Calculated properties

r2SCAN+rVV10 predicts that IrN2O7 [P1] (remark: the magnetic order is undecided) has a total magnetic moment per atom of 0.07 μ_B/atom.
r2SCAN+rVV10 gives CuPt3CrS5 [P3m1] a volume of 17.4 Å^3/atom.
DFT-r2SCAN predicts that V3Sn [Pm-3n] has a G of 74 GPa and a Young's modulus E of 184 GPa.
DFT-r2SCAN gives InY2Li3F12 [C2/c] a G of 33 GPa and a Young's modulus E of 88 GPa.
r2SCAN+rVV10 gives VTiTbN4 [P-1] a volume of 13.5 Å^3/atom.
DFT-r2SCAN gives HfAg2GeO5 [P4/nmm] a total magnetic moment per atom of 0.00 μ_B/atom.
DFT-r2SCAN predicts that the (010) face of AuCoO2 [Cmmm] has a γ_surf of 0.10 J/m^2.
DFT-r2SCAN predicts that the (10-12) face of Fe3TiScSi [P6_3mc] has a γ_surf of 2.27 J/m^2.
DFT-r2SCAN gives InYbBaF7 [P2/c] a volume of 14.7 Å^3/atom.
DFT-r2SCAN predicts that NaRuO5P [C2/c] has a maximum local moment m_max of 0.74 μ_B, a μ_0M_s of 0.00 T and an energy change from FM to the most stable non-FM ordering of -154.1 meV per magnetic atom.
DFT-r2SCAN predicts that In2CaTe4 [P4/nbm] has a formation enthalpy of -0.83 eV atom⁻¹.
r2SCAN+rVV10 predicts that SnZn3Se5 [C222_1] has a formation enthalpy of -0.68 eV atom⁻¹.
r2SCAN+rVV10 predicts that Sc3AlTe6 [P-1] (no spin) has a density ρ of 5.02 g/cm³ and a cohesive energy per atom of 4.30 eV atom⁻¹.
DFT-r2SCAN gives the (111) face of AlIrMn2 [P4/mmm] a γ_surf of 1.93 J/m^2.
DFT-r2SCAN gives ScHf2N [P63/mmc] a volume of 17.2 Å^3/atom.
spin-polarised G₀W₀@HSE06 gives Fe2MoO4 [C2/m] (start: HSE06) an energy of the lowest unoccupied d state relative to the CBM (G0W0 on HSE06) of 0.00 eV.
r2SCAN+rVV10 predicts that Sc3Se5 [C2/m] has a formation enthalpy of -1.80 eV atom⁻¹.
r2SCAN+rVV10 gives AuTi3Sb5 [P2_1/m] a total magnetic moment per atom of 0.00 μ_B/atom.
r2SCAN+rVV10 gives ReUO6 [P2_1/c] a maximum local moment m_max of 0.73 μ_B, a μ_0M_s of 0.00 T and an energy change from FM to the most stable non-FM ordering of -2 meV per magnetic atom.
DFT-r2SCAN gives PdFe2As2 [I4/mmm] a volume of 15.1 Å^3/atom.
r2SCAN+rVV10 predicts that WMg2Se4 [Pmc2_1] has a total magnetic moment per atom of 0.00 μ_B/atom.
DFT-r2SCAN predicts that Fe3MnTi2 [R-3m] has a maximum local moment m_max of 2.80 μ_B, a μ_0M_s of 0.99 T and a magnitude of the spin polarization at the Fermi level of 1 %.
DFT-r2SCAN predicts that MoTa2N [P4/nmm] has a volume of 13.7 Å^3/atom.
derived from r2SCAN and from diffusion Monte Carlo on cohesion (with LDA's fixed nodes) predicts that calcite-type aluminium orthoborate has an E_coh/V (DMC) of 0.835 eV/Å³.
DFT-r2SCAN gives ZnRhTa [P4/mmm] a volume of 15.1 Å^3/atom.
DFT-r2SCAN gives GaTi3N4 [P3m1] a density ρ of 5.61 g/cm³, a decomposition energy ΔE_d (compound minus competing phases) of 44 meV per atom, a cohesive energy per atom of 6.08 eV atom⁻¹ and a D(E_F) of 0.32 per eV per atom.
r2SCAN+U gives Cu2SrBaO4 [P4_2/nnm] a formation enthalpy of -1.90 eV atom⁻¹.
G₀W₀@HSE06 gives VAlFe2O6 [R3] a minimum spin-conserving direct band gap (HSE06+G0W0) of 2.78 eV, a splitting between majority- and minority-spin conduction band edges in HSE06-based G0W0 of 0.27 eV, a G0W0 quasiparticle band gap with an HSE06 starting point of 2.67 eV and a splitting between majority- and minority-spin valence band edges in HSE06-based G0W0 of 1.62 eV.
Experiment gives GeS2 (orthorhombic, Fdd2) a density of 3.01 g/cm³ (298 K). Experiment gives GeS2 (phase not stated) a cohesive energy of 3.63 eV per atom (heats of formation). r2SCAN+rVV10 gives GeS2 [Fd-3m] a density ρ of 3.93 g/cm³, a decomposition energy ΔE_d (compound minus competing phases) of 126 meV per atom and a cohesive energy per atom of 3.68 eV atom⁻¹.
LDA+U gives Rh2AlFeO6 [P-6m2] a spin-spiral wavenumber q (generalised Bloch theorem) of 758 ° per nm.
DFT-r2SCAN predicts that Mn2MgCSb [P4/mmm] has a density ρ of 5.76 g/cm³, a decomposition energy ΔE_d (compound minus competing phases) of 150 meV per atom, a cohesive energy per atom of 3.75 eV atom⁻¹ and a D(E_F) of 0.31 per eV per atom.
DFT-r2SCAN predicts that VMgO2 [Fd-3m] has a bulk modulus B_0 of 178 GPa.